formula, symmetry, system, theory, remark, result
the gas-phase ligand exchange GaF3 + SiCl4 → GaClF2 + SiCl3F, -, -, r2SCAN-D4//ωB97X-D3(BJ), not checked against measurements, reaction enthalpy at 298 K -87.5 kJ/mol
"hydroxylated monoclinic ZrO2(-111), with 4.5 bridging OH per nm²", -, "C atom (in C9H24HfN3; bonded to 3 H and N; one of 3 alike) of the adsorbed product of the step O-H* + Hf(NEtMe)4 → O-Hf(NEtMe)3* + HNEtMe, coverage 0.75 per nm²", r2SCAN ΔSCF on r2SCAN+rVV10 geometries, not checked against measurements; the product may have lower forms, "core-level C 1s binding-energy shift (relative to C bonded to 3 H and N in gaseous Hf(NEtMe)4, a mean over 4 such atoms) -0.52 eV; initial-state part of the C 1s shift (relative to C bonded to 3 H and N in gaseous Hf(NEtMe)4, a mean over 4 such atoms) 0.25 eV; final-state (screening) part of the C 1s shift (relative to C bonded to 3 H and N in gaseous Hf(NEtMe)4, a mean over 4 such atoms) -0.77 eV"
clean c-TaN(100) with a distorted structure, -, "C atom (bonded to H and 2 C, and to Ta of the surface; C-C 1.37 to 1.48 Å, C-surface Ta 2.82 Å; one of 4 alike) of intact adsorbed benzene, surface concentration Γ = 0.65 nm⁻²", PBEsol ΔSCF on r2SCAN+rVV10 geometries, "not checked against measurements; the thin slab distorts; the surface is metastable, as it has a lower form; the slab is probably too thin, so it may be 0.4 eV off", "core-level C 1s binding-energy shift (relative to C bonded to H and 2 C in gaseous C6H6, after adding the adsorbate-free surface's work function) -2.30 eV"
"a-SiO2, 1.4 free OH per square nanometre", -, "ligand transfer O* + WOF4 → O-WOF3* + F*, which hands F to a top Si atom (originally bonded to 4 O), simulation cell with a 1.45 nm² cross-section parallel to the surface", transition-state theory on r2SCAN+rVV10, "not checked against measurements; a higher saddle may lie on the way; one patch of a glass that a learned potential made; the site is in a strained three-membered ring; the surface is metastable, as it has a lower form", "log10 of the rate of crossing the barrier in s⁻¹ (from the gas at 1 Torr, per free site, 150 °C) 2.2; log10 of the rate of crossing the barrier in s⁻¹ (from the gas at 1 Torr, per free site, 250 °C) 1.9; log10 of the rate of crossing the barrier in s⁻¹ (from the gas at 1 Torr, per free site, 350 °C) 1.7; log10 of the rate constant of crossing the barrier in s⁻¹ (from the adsorbed state, 150 °C) 2.7; log10 of the rate constant of crossing the barrier in s⁻¹ (from the adsorbed state, 250 °C) 4.7; log10 of the rate constant of crossing the barrier in s⁻¹ (from the adsorbed state, 350 °C) 6.0"
HCOOH adsorbed on Rh(111) precovered with 1.9 (EtCp) per nm², -, 1.57 nm² cell, rev-vdW-DF2, this method missed its lab check on clean surfaces; an adsorbed state may be short-lived; the clean surface's cell may differ in width, change in adsorption energy from the clean surface (positive if weaker) 0.10 eV
bare (0001) surface of α-Al2O3, -, "surface O atom (bonded to 3 Al, and to B of the adsorbate; 0.1 Å above the adsorbate-free surface's top heavy atom) beside intact adsorbed BMe3, surface concentration Γ = 0.73 nm⁻²", r2SCAN on r2SCAN+rVV10 geometries, -, "Bader charge of O (ground state) -1.64 e; Bader charge of O (with the core hole, counting its charge) -0.96 e"
Ni2Si (nickel silicide), "Pnma, orthorhombic", "Al impurity, chemical potentials bounded by the elemental phases or spontaneous vacancy formation, competing compounds not considered", RPBE on r2SCAN geometries, not checked against measurements, "equilibrium activation energy of diffusion as an interstitial, from its most stable site (Ni-rich) 5.39 eV; equilibrium activation energy of diffusion as an interstitial, from its most stable site (Si-rich) 3.84 eV"
Pt-Al compound PtAl2, "Fm-3m, cubic", "CaF2-type lattice under a superposed triaxial tension of 2 GPa, sheared in the (001) plane in the [110] direction, other stresses relaxed, referenced to the hydrostatic state", RPBE, not checked against measurements; in r2SCAN an instability sets in before the peak, ideal shear strength (first peak of the true stress) 12.7 GPa; engineering shear strain at the peak stress 42 %
SiMe3Cl adsorbed on β-Si3N4(0001) with 6.0 Cl and 6.0 NH per nm², -, associative (non-dissociative) adsorption at 0.67 nm⁻², r2SCAN+rVV10, -, net Bader charge on the adsorbate 0.01 e; vacuum level shift on adsorption -0.32 eV
amorphous 2:3:1 indium-gallium-zinc oxide, -, "In atom (bonded to 6 O; 3.92 Å from the defect) at an O vacancy holding two H (charge 0; as two H on metals; the missing O was bonded to 1 In and 2 Ga; nearest metals In at 1.9 Å, Ga at 2.0 Å, Ga at 2.5 Å, Ga at 3.2 Å and Ga at 3.6 Å)", DFT-r2SCAN, not checked against measurements; a learned potential made the glass; includes a lasting rearrangement of the glass; with the core hole its sign may differ, initial-state In 1s binding-energy shift (relative to its element's mean in the defect-free film) 0.12 eV; initial-state In 1s binding-energy shift (relative to the same atom without the defect) 0.10 eV
amorphous In2O3 (a-In2O3), -, "O atom (neighbours In at 2.11 Å (which has 6 O), In at 2.13 Å (6 O), In at 2.20 Å (5 O), In at 2.35 Å (6 O); 2.3 Å from the defect) at an O vacancy (charge +2; the missing O was bonded to 4 In; nearest metals In at 2.1 Å, In at 2.3 Å, In at 2.6 Å, In at 2.7 Å and In at 3.3 Å), 1 eV broadening, energies calibrated against the measured ZnO peak", r2SCAN with half a core hole, not checked against measurements; a learned potential made the glass, peak cross-section of the O K-edge absorption (1st of 4 peaks) 1.26 Mb; peak cross-section of the O K-edge absorption (2nd of 4 peaks) 0.73 Mb; peak cross-section of the O K-edge absorption (3rd of 4 peaks) 0.85 Mb; peak cross-section of the O K-edge absorption (4th of 4 peaks) 0.54 Mb
H3PO4-mediated Ge–O bond scission in the SiGe model cluster GeH(SiH3)2-OH in water, -, "1 M etchant, 3 more waters treated explicitly, associative channel", PBE0-D3(BJ)/SMD//B3LYP-D4, this method missed its lab check, "Gibbs energy of the reactant complex relative to the separated reactants (25 °C) 10.7 kJ/mol; Gibbs energy of the first transition state relative to the separated reactants (Ge-O forms and H transfer, 25 °C) 41.9 kJ/mol; Gibbs energy of the intermediate relative to the separated reactants (adduct, 25 °C) 13.4 kJ/mol; Gibbs energy of the product complex relative to the separated reactants (25 °C) -6.1 kJ/mol"
cubic Sc2O3, "Ia-3, cubic", "tungsten interstitial migration, path: the lowest for long-range travel, charge +2", DFT-HSE06, not checked against measurements, migration barrier 2.91 eV; migration volume (positive if pressure raises the barrier) -1.7 Å³
P63mc phase of InN incorporating 2.0×10²¹ Ge atoms per cm³ in place of 6.25% of its In atoms, -, "neutral dopants arranged periodically, fixed undoped r2SCAN cell, without spin-orbit interaction", DFT-r2SCAN, not checked against measurements, shift of the valence band edge on doping (aligned at the host's cores) -0.042 eV; spectral weight kept by the valence band edge 84 %; share of the valence band edge on Ge 0.2 %
the aqueous cleavage of the Ga-O bond of Ga(OH)2(H2O)-OGa(OH)2(H2O) (a cluster model of Ga2O3) by HO2⁻ (keeping its O-O bond), -, "3 further explicit waters, etchant at 1 mol/L, a path on which the metal first binds the new group", r2SCAN-D4/SMD//B3LYP-D4, "this method missed its lab check; the change with temperature is unreliable; the metal has fewer neighbors than in many solids, so may react far more easily than its film; the metal may hold too few waters; ωB97M-V's barriers on metals are below measured ones; forms with a further bridge, which can be much lower, were left out", "log10 of the Eyring rate per bond in s⁻¹ (80 °C, 1 mol/L of etchant) 7.6"
the gas-phase reaction AlMeCl2(NHMe2) → AlMeCl2 + HNMe2, -, -, a collision-limit estimate on ωB97M(2)//PBE0-D3(BJ), not checked against measurements, log10 of an upper bound on the high-pressure rate constant in s⁻¹ (200 °C) 1.9; log10 of an upper bound on the high-pressure rate constant in s⁻¹ (300 °C) 4.8; log10 of an upper bound on the high-pressure rate constant in s⁻¹ (400 °C) 6.9
amorphous In-Zn oxide (In:Zn = 1:5), -, "O atom (bonded to 4 Zn at 1.97 to 2.15 Å), defect-free, quenched sample 3", HSE06 on r2SCAN geometries, such values missed their lab check; a learned potential made the glass, quadrupole coupling C_Q of ¹⁷O -3.21 MHz
Si on Hf's site near the interface of HfO2 on Si(001), -, "2.9 Å into the amorphous HfO2 from interface 2, the lower (001) face of Si against HfO2, at a site bonded to 6 O, Fermi level at the VBM of Si, against Si and hcp Hf", DFT-HSE06, one site in one model; includes a wider rearrangement of the stack; not converged with the cell's size; a hybrid's energy for a metal is a doubtful reference; not checked against measurements, formation energy (charge 0) 1.84 eV
the aqueous cleavage of the Si-Ge bond of SiH(GeH3)F-GeH3 (a cluster model of SiGe) by HF, -, "3 further explicit waters, etchant at 1 mol/L, associative path", ωB97M-V/SMD//B3LYP-D4, this method missed its lab check; the change with temperature is unreliable; ωB97M-V's barriers for Ge and SiGe are far above those from measured etch rates, "log10 of the Eyring rate per bond in s⁻¹ (80 °C, 1 mol/L of etchant) 0.7"
"hydroxylated monoclinic HfO2(-111), with 2.3 terminal OH and 2.3 bridging OH per nm²", -, "N atom (in C16H40N4Ta; bonded to 2 C and Ta; one of 2 alike) of reacted Ta(NtBu)(NEt2)3 (turned into C16H40N4Ta (with H from the slab, on O)), coverage 0.57 per nm²", PBEsol ΔSCF on r2SCAN+rVV10 geometries, "its lab check passed, but had no case like this; other products may be lower", "core-level N 1s binding energy (from the vacuum level of the adsorbate-free surface, calibrated to one measured line) 402.71 eV"
NbB2, P6/mmm, "interstitial H, most stable site, H next to 1 B", DFT-r2SCAN, "the real crystal is probably full of vacancies, unlike this ideal one", Bader charge of H -0.49 e; Bader volume of H 3.0 Å³
luzonite Ga3AlAs4, P-43m, "Ta on Ga's site, an ordered alloy, in the growth that favours it most, with chemical potentials relative to the elements of -0.51 eV for Ta and -0.14 eV for Ga", r2SCAN with HSE06 band edges, not checked against measurements, formation energy with Fermi level at valence band top (charge +2) 1.71 eV; formation energy with Fermi level at valence band top (charge +1) 1.96 eV; formation energy with Fermi level at valence band top (charge 0) 2.68 eV; formation energy with Fermi level at valence band top (charge -1) 4.59 eV; formation energy with Fermi level at valence band top (charge -2) 6.63 eV; formation energy with Fermi level in mid gap 2.68 eV
zinc blende GaSb, -, "Ga vacancy, charge state -3, free-carrier scattering neglected, defect concentration 1 × 10²⁰ cm⁻³", r2SCAN + T-matrix and Boltzmann transport, this method missed its lab check on dopants that give free carriers; the defect's scattering is probably a little low; a lower structure may have been missed; this charge state may not be the stable one, reduction of the lattice thermal conductivity at 300 K 66 %; added thermal resistivity at 300 K 53 m K/kW
reaction H2* → 2 H* on Si-terminated MnP-type RhSi(011) (axes b < a < c) precovered with 12.6 Si per nm², -, 1.58 nm² of surface per periodic cell, optB88-vdW//rev-vdW-DF2, not checked against measurements; the search may have missed a lower arrangement of the layer, reaction energy (each species adsorbed separately) -0.62 eV